DFT results

* SnZnCu2S3Se in P1, no. 1, ordering with P1 symmetry, 42% of pairs unlike: DFT (PBEsol) formation energy from the elements -0.5 eV atom⁻¹
* AlGaAsSb in R3m, no. 160: DFT (PBE) formation energy from the elements -0.2 eV atom⁻¹
* AlIn5N6 in Pmm2, no. 25: r2SCAN meta-GGA formation energy from the elements -0.3 eV atom⁻¹
* NbZrPb2O6 in P4/mmm, no. 123: SevenNet-l3i5 (machine-learned potential) formation energy from the elements -2.1 eV atom⁻¹
* Mg4GeSiO8 in P3m1, no. 156: TPSS (remark: doubtful: it includes the strain energy of another functional's geometry) formation energy from the elements -2.6 eV atom⁻¹
* AlB3N2As2 in R3m, no. 160: PET-OMat-S (machine-learned potential) formation energy from the elements -0.2 eV atom⁻¹
* CuAu-ordered GaSb0.5As0.5 in P-4m2, no. 115: SevenNet-l3i5+D3(BJ) (machine-learned potential) formation energy from the elements -0.2 eV atom⁻¹
* NbWMo2Se8 in P-6m2: DFT-LDA (remark: doubtful: it includes the strain energy of another functional's geometry) formation energy from the elements -0.7 eV atom⁻¹
* GaAuTe2 in I4/mcm, no. 140: DFT (PBE) formation energy from the elements 0.1 eV atom⁻¹
* In4P3N in P-43m, no. 215: DFT-LDA formation energy from the elements -0.1 eV atom⁻¹
* Be3CS in P3m1: PET-MAD-S 1.6+D3(BJ) (machine-learned potential) (remark: doubtful: it relaxed to a cell whose proportions differ from the given one's by over 8%) formation energy from the elements -0.2 eV atom⁻¹
* MnMgSeTe in Pm, no. 6: DFT-LDA (remark: doubtful: it includes the strain energy of another functional's geometry) formation energy from the elements -0.4 eV atom⁻¹
* PbZrSrBaO6 in F-43m, no. 216: DFT (PBEsol) formation energy from the elements -2.6 eV atom⁻¹
* BiSnSbS4 in I-4m2, no. 119: DFT (PBE) (remark: doubtful: it includes the strain energy of another functional's geometry) formation energy from the elements -0.2 eV atom⁻¹
* AlB7N8 in P-6m2, no. 187: vdW-DF2 (remark: doubtful: it includes the strain energy of another functional's geometry) formation energy from the elements -1.1 eV atom⁻¹
* AlAuCl4 in R-3m, no. 166: rVV10 formation energy from the elements -0.7 eV atom⁻¹
* CrTi2Na6F18 in P321, no. 150: PBE+U formation energy from the elements -3.3 eV atom⁻¹
* Al2Se2Te in R-3m, no. 166: PBE+D3 formation energy from the elements -0.7 eV atom⁻¹
* ZnCuY in Imm2, no. 44: DFT (PBE) formation energy from the elements -0.3 eV atom⁻¹
* TaTi3Si3Ge in Pmm2: LAK (remark: doubtful: it includes the strain energy of another functional's geometry) formation energy from the elements -0.3 eV atom⁻¹
* chalcopyrite AlCuSe2: PBE+D3(BJ) formation energy from the elements -0.6 eV atom⁻¹
* PbHfO3 in Amm2: AM05 (remark: doubtful: it includes the strain energy of another functional's geometry) formation energy from the elements -2.5 eV atom⁻¹
* V3Pt in Pm-3n: DFT-LDA formation energy from the elements -0.4 eV atom⁻¹
* RuMoSi in P-62m, no. 189: DFT-LDA (remark: doubtful: it includes the strain energy of another functional's geometry) formation energy from the elements -0.4 eV atom⁻¹